Formula	Space group	Case	measured	Theory	Remark	Result
6H-SiC	-	-	density = 3.2 g/cm³ (α (6H)); SiC (cubic, F-43m): smallest direct gap = 6.0 eV (300 K)	HSE06	-	calculated least direct gap 4.13 eV; density 3.24 g/cm³; energy above competing phases -276 meV/atom
SrMgSi	Pnma	-	-	r2SCAN	-	bulk modulus 46 GPa
Na2Tb3Mg2B4	P-3m1	-	-	r2SCAN+rVV10	-	volume 19.4 Å³ per atom
SrRh2O4	Pnma	(100) surface	-	r2SCAN	-	ionization potential 1.52 eV
CaNiBN	P4/nmm	-	-	r2SCAN	-	shear modulus 80 GPa; Young's modulus 202 GPa
GaAlTe2	Cm	-	-	HSE06	-	calculated least direct gap 1.92 eV; calculated band gap with spin-orbit coupling 1.84 eV
CaPb2MgTe2O12	Cmm2	-	-	r2SCAN+rVV10	-	bulk modulus 149 GPa
CaSnN2	R-3m	-	-	HSE06	-	volume 12.9 Å³ per atom
CuInHfS3	Cmcm	-	-	HSE06	-	calculated band gap 1.31 eV
Rb2AgTbCl6	Fm-3m	-	-	r2SCAN+rVV10	4f moments left out	net moment 0.00 μB per atom
ScNb2O6	P21/c	(010) surface	-	r2SCAN	-	work function 4.41 eV
Sb3AsS4Br3Cl	P1	(10-2) surface	-	r2SCAN+rVV10	-	surface energy 0.23 J/m²